DFT results

crystal  system  method  remark  result
Si replacing Al at the Σ7 (321) symmetric tilt boundary about [-111] in CsCl-type NiAl  one segregated atom for every 0.92 nm² of boundary  DFT-r2SCAN  not checked against measurements  E_seg,min (from a substitutional site in bulk NiAl, negative if bound) -0.53 eV
P on the Ni site at the coincidence interface between NiAl(110) and Si-terminated 3C-SiC(111)  substitution at the most open Ni site, coverage one solute per 1.16 nm², 10 and 14 surface cells matched, relative rotation 10.9°, SiC strained 1.4% and -0.6%  DFT-r2SCAN  not checked against measurements; an idealized interface, with no sites tried inside the SiC  solute binding energy relative to a substitutional site in bulk NiAl, negative if bound -1.01 eV
Cl_Ni at the NiAl(110)/α-quartz SiO2(0001) coincidence interface with O-terminated SiO2  one solute per 1.74 nm² of interface, lattice-matched at 15:8 surface cells with a 30° twist, mismatch strain of 2.9% and 0.8% taken up by SiO2  DFT-r2SCAN  not checked against measurements; an idealized interface, with no sites tried inside the SiO2; the partner has distorted; the solute relaxes over 1 Å off that site  E_seg,min (from a substitutional site in bulk NiAl, negative if bound) -5.57 eV
Si substituting for Ni at the coincidence interface of NiAl(110) with bcc Ta(110)  solute coverage 1 atom per 0.70 nm², 2:3 coincidence cell, 0° rotation, Ta strained 0.1% and 0.1%  RPBE  not checked against measurements; an idealized interface, with no sites tried inside the Ta; a lower, rearranged form isn't counted; the solute relaxes over 1 Å off that site  E_seg,min (from a substitutional site in bulk NiAl, negative if bound) -1.19 eV